Calculated properties

The (001) surface of Ta3Mo in P4/nmm (13.0 Å film) was studied in EAM (force field), where its surface energy equals 2.72 J m⁻².
The (10-10) surface of ScLaP2 in #166 (11.5 Å film) was studied in DFT (LDA) (remark: doubtful: it includes the strain energy of another functional's geometry), where its surface energy equals 1.61 J m⁻².
Within PET-OMat-S (machine-learned potential), the (100) surface of SnCs2BrI3 in #71 (11.5 Å film) is found to have a surface energy of 0.07 J m⁻².
Within MACE-MPA-0 (machine-learned potential), the (001) surface of CoGeTe in Pbca (16.5 Å film) is found to have a surface energy of 0.43 J m⁻².
Within DFT-r2SCAN, the (110) surface of Al2Cu4TiSc in #141 (6.4 Å film) is found to have a surface energy of 1.78 J m⁻².
Within r2SCAN+SOC, the (010) surface of AlZn2PdPt2Ti3 in #38 (19.3 Å film) (remark: doubtful: it includes the strain energy of another functional's geometry) is found to have a surface energy of 2.27 J m⁻².
Within DFT-r2SCAN, the (010) surface of Ni3PtSi4 in #11 (8.5 Å film) is found to have a surface energy of 1.83 J m⁻².
The (100) surface of Zr2HfCN2 in #139 (9.7 Å film) was studied in PET-OMat-S (machine-learned potential), where its surface energy equals 2.66 J m⁻².
Within DFT-HSE06, the (100) surface of IrThSi3 in #107 (4.2 Å film) (remark: doubtful: it includes the strain energy of another functional's geometry) is found to have a surface energy of 1.54 J m⁻².
The (11-20) surface of ScTe in P63/mmc (8.1 Å film) was studied in HISS (remark: doubtful: it includes the strain energy of another functional's geometry), where its surface energy equals 0.69 J m⁻².
Within r2SCAN+D3(BJ), the (11-20) surface of LuNaO2 in #166 (9.9 Å film) (remark: doubtful: it includes the strain energy of another functional's geometry) is found to have a surface energy of 1.87 J m⁻².
The (0001) surface of In3Ag3Mg in #148 (11.1 Å film) was studied in DFT-PBEsol, where its surface energy equals 0.92 J m⁻².
The (11-20) surface of In2PAs in P-6m2 (9.7 Å film) was studied in PBEsol+D3(BJ) (remark: doubtful: it includes the strain energy of another functional's geometry), where its surface energy equals 1.01 J m⁻².
Within DFT-r2SCAN, the (010) surface of CuAgO2 in #14 (9.8 Å film) is found to have a surface energy of 1.28 J m⁻².
The (010) surface of Cu2NiRh in #12 (6.4 Å film) was studied in DFT-r2SCAN (remark: doubtful), where its surface energy equals 2.08 J m⁻².
The (110) surface of SnTi2Ca2O8 in #12 (10.5 Å film) was studied in MACE-MPA-0 (machine-learned potential), where its surface energy equals 0.80 J m⁻².
The (110) surface of Sc2AsSb in #123 (8.4 Å film) was studied in DFT-HSE06 (remark: doubtful: it includes the strain energy of another functional's geometry), where its surface energy equals 0.59 J m⁻².
Within PET-OMat-S (machine-learned potential), the (110) surface of WNi2 in Immm (10.6 Å film) is found to have a surface energy of 2.46 J m⁻².
Within DFT-r2SCAN, the (110) surface of WCo5Al4 in P4/mmm (7.8 Å film) is found to have a surface energy of 2.65 J m⁻².
Within DFT-HSE06, the (11-20) surface of CuAu3Mg4 in #166 (6.8 Å film) (remark: doubtful: it includes the strain energy of another functional's geometry) is found to have a surface energy of 0.91 J m⁻².
The (10-10) surface of Al3PtNb2 in #194 (4.5 Å film) was studied in BEEF-vdW (remark: doubtful: it includes the strain energy of another functional's geometry), where its surface energy equals 2.15 J m⁻².
The (110) surface of NiPdCo3Fe5 in #99 (7.6 Å film) was studied in vdW-DF (remark: doubtful: it includes the strain energy of another functional's geometry), where its surface energy equals 2.06 J m⁻².
The (11-20) surface of Cu4Ag2Ni in #160 (5.3 Å film) was studied in MACE-MPA-0 (machine-learned potential), where its surface energy equals 1.12 J m⁻².
Within DFT-PBEsol, the (100) surface of Co3Si in Pmmn (5.9 Å film) is found to have a surface energy of 2.22 J m⁻².
Within MACE-MPA-0 (machine-learned potential), the (010) surface of BaMg2S3 in Immm (12.9 Å film) is found to have a surface energy of 0.41 J m⁻².
The (010) surface of scandium(III) telluride in #15 (18.3 Å film) was studied in DFT-r2SCAN, where its surface energy equals 0.34 J m⁻².
Within DFT-HSE06, the (110) surface of MoWNb2 in #123 (6.8 Å film) (remark: doubtful: it includes the strain energy of another functional's geometry) is found to have a surface energy of 3.09 J m⁻².
The (010) surface of CoMoNbTi in #44 (4.3 Å film) was studied in PET-OMat-S (machine-learned potential), where its surface energy equals 1.83 J m⁻².
Within vdW-DF-cx, the (11-20) surface of Sn6CuAu3Ni2 in #162 (3.6 Å film) (remark: doubtful: it includes the strain energy of another functional's geometry) is found to have a surface energy of 0.97 J m⁻².
Within DFT (LDA), the (10-10) surface of Rh2Ir7 in #162 (8.1 Å film) (remark: doubtful: it includes the strain energy of another functional's geometry) is found to have a surface energy of 3.31 J m⁻².
Within PET-MAD-S 1.6 (machine-learned potential), the (100) surface of AlAg2 in #15 (3.5 Å film) is found to have a surface energy of 1.12 J m⁻².
The (10-10) surface of Fe3CrNb2 in #194 (12.5 Å film) was studied in DFT-r2SCAN (remark: doubtful), where its surface energy equals 2.67 J m⁻².